Calculated properties

crystal & symmetry & system & method & minimum Ni–Al interatomic distance in charge state +1 [Å] & minimum Ni–Ga interatomic distance in charge state 0 [Å] \\
\hline
GaAlSb₂ & P4̄m2 & Niᵢ, atomically ordered alloy & DD-RSH-CAM & 2.60 & 2.56 \\